Calculated properties

With HSE06, we obtain for Ni on Mg's site in MgO (Fm-3m) (neutral, 2 unpaired electrons) a radial distance R of the 6 nearest O atoms from Ni of 2.11 Å and a Ni–O bond-stretching stiffness for each of the 6 O atoms closest to Ni of 2.1 eV/Å². With harmonic transition-state theory on RPBE//rev-vdW-DF2, we obtain for SiH₃SiH₂SiH₂* → SiH₃SiH₂* + SiH₂* over the Si-terminated (011) facet of RhSi (MnP-type structure, b < a < c) (remark: the saddle has no imaginary mode on a rigid slab) a log10 of the forward rate constant in s⁻¹ at 200 °C of 7.5, a log10 of the forward rate constant in s⁻¹ at 300 °C of 8.6 and a log10 of the forward rate constant in s⁻¹ at 400 °C of 9.3. Calculations on the gas-phase reaction Al(CH3)ClI → AlCl + CH3I with PBE0-D3(BJ) (remark: the same calculation in ωB97M-V missed its lab check on main-group barriers) yield an enthalpy barrier at 298 K for one step of 378.1 kJ/mol and an activation entropy at 298 K and 1 bar (one step) of -5 J/(mol K). Calculations on the 4H polytype of SiC (P6₃mc) in which gallium occupies 1.56% of the silicon sites (7.6×10²⁰ dopants per cm³) (periodic neutral impurity centers of 3m symmetry, hexagonal site with a first shell of 4 C, pristine r2SCAN lattice vectors, non-SOC calculation) with TASK on r²SCAN geometries (remark: not checked against measurements; another form is close in energy, and other methods may prefer it) yield a VBM position above EF of 0.119 eV and an energy difference between the conduction band edge and the Fermi level (Ec − EF) of 3.031 eV. Calculations on NH₃-mediated Si–N bond cleavage in the Si(NH₂)₃-NHSiH₃ cluster model of SiN_x in water (3 additional explicit water molecules, 1 M etchant, associative mechanism) with PBE0-D3(BJ)/SMD//B3LYP-D4 (remark: this method missed its lab check; ωB97M-V's Si-N barriers are far below those from measured etch rates) yield a largest free energy barrier at 25 °C measured from the reactants or any preceding minimum of 98.1 kJ/mol and a base-10 logarithm of the per-bond Eyring rate in s⁻¹ at 25 °C and an etchant concentration of 1 mol L⁻¹ of -4.4. Calculations on dissociative electron attachment to gas-phase C₂HF₅ yielding CHF₂CF₂⁻ + F (parent molecule: pentafluoroethane) with PBE0-D3(BJ)//ωB97X-D3(BJ) (remark: not checked against measurements) yield a reaction threshold energy from thermochemistry at 0 K of 3.85 eV. With HSE06, we obtain for a Rh substitutional on Zr in monoclinic zirconium dioxide (P2₁/c) an emission linewidth at room temperature for electron capture by the 0 charge state of 0.61 eV. With rev-vdW-DF2, we obtain for *MoO₂ → *MoO + *O on Mo(321) predosed with silicon to 16.2 atoms nm⁻² (in-plane cell area 1.11 nm²) (remark: this method puts whole depositions too far uphill; the surface itself rearranges) a ΔE_rxn (species adsorbed separately) of -0.01 eV. With CCSD(T)//ωB97X-D3(BJ), we obtain for the dissociation of gaseous SiOF(OH) into SiOF and OH (remark: not checked against measurements) a BDE(0 K) of 5.37 eV. Calculations on Al at the Σ3(111)[11̄0] symmetric tilt CTB of fcc Rh (on Rh sites, solute coverage 1.33 atoms/nm²) with r²SCAN yield a minimum Al-Rh distance of 2.67 Å, a net atomic charge of the Al solute from Bader analysis of 2.14 e and a segregation-induced normal expansion of the grain boundary, relative to the undecorated boundary of 0.00 Å. With transition-state theory on r²SCAN+rVV10, we obtain for MoCl5 adsorbed on a full inhibitor layer of butylphosphonic acid (bound by BuPO3H2 + OH* → PC4H10O3* + H2O; 0.7 per nm²) on methylated amorphous SiO2 (a model of SiOCH), with 2.8 Si-CH3 and 1.4 OH per nm² (1.45 nm² cell, gas at 10 Pa) (remark: not checked against measurements; one patch of a glass that a learned potential made; the slab may have a lower form; with estimated vibrations) a log10(equilibrium coverage) of the molecularly adsorbed species at 400 °C, as a fraction of sites and with reactions neglected of -3.2. Calculations on a Ga substitutional on Ge in rutile germania with r²SCAN with HSE06 band edges (remark: a further charge may be stable; this method missed its lab check) yield a highest thermodynamically stable charge state of 0.00 e and a lowest stable charge state q of -1 e. With r²SCAN+rVV10 on r²SCAN geometries, we obtain for an extra Ga atom in PSG with P:Si = 1:8 (total charge +1, sample mean over the set of cells) (remark: not checked against measurements; the glass is a bond-switching model) a migration barrier over 10 Å from the lowest-energy site of 1.14 eV. With HSE06 on r²SCAN geometries, we obtain for an In atom (neighbours O at 2.11, 2.11 and 2.14 Å; nearest metal In at 3.16 Å; 1.76 Å from the defect) with the most spin in its sphere at an O vacancy (charge +1; the missing O was bonded to 1 In, 1 Ga and 2 Zn; nearest metals In at 1.8 Å, Zn at 2.2 Å, Zn at 2.6 Å, Ga at 3.0 Å and Ga at 3.6 Å) in amorphous mixed oxide of indium, gallium and zinc in the atomic proportions 3:1:2 (remark: not checked against measurements; a learned potential made the glass; this method's Ga and In couplings were 30 to 70% too small in two measured radicals; the isotropic part lacks core polarization; this form is never the stable one in HSE06) an isotropic ¹¹⁵In HFCC of 5032 MHz, an A_min(¹¹⁵In) (hyperfine principal value of smallest magnitude) of 4938 MHz, a ¹¹⁵In A-tensor principal value (middle by absolute value) of 4938 MHz and a principal hyperfine parameter Aii of ¹¹⁵In (largest in magnitude) of 5218 MHz. Calculations on a gain peak (mostly the antisymmetric C-H stretch of CH2 bonded to C and Si) in the infrared difference spectrum (after less before, reacting groups only, field normal to the surface, 20 cm-1 line width) of the step Si-H* + Si(nPr)Cl3 → Si-Si(nPr)Cl2* + HCl on 2×1-reconstructed (100) face of silicon with one hydrogen atom chemisorbed on every dimer atom (in-plane cell area of 1.2 nm²) with r²SCAN+rVV10 (remark: the product may have lower forms) yield a harmonic frequency of 3046 cm^-1. Calculations on the reaction MoCl4* + H2 → MoHCl3* + HCl on β-Si3N4(0001) with 6.0 OH and 6.0 NH per nm², carrying the product of O-H* + MoCl5 → O-MoCl4* + HCl (1.50 nm² cell, gas at 10 Pa) with transition-state theory on rev-vdW-DF2//r²SCAN+rVV10 (remark: not checked against measurements; the precursor's own reaction is doubtful; the slab has a lower form) yield a lg(r_net / s⁻¹) per site, competing pathways excluded, T = 150 °C of -10.3, a lg(r_net / s⁻¹) per site, competing pathways excluded, T = 250 °C of -7.9, a lg(r_net / s⁻¹) per site, competing pathways excluded, T = 350 °C of -6.3 and a lg(r_net / s⁻¹) per site, competing pathways excluded, T = 450 °C of -5.2.